Calculated properties

| Compound | Space group | Functional | Remark | LaCl3–YCl3 mixing energy (P63/m endmembers as reference) [meV per atom] |
|---|---|---|---|---|
| LaYCl6 | P-6 | DFT (LDA) | doubtful: it includes the strain energy of another functional's geometry | 11.52 |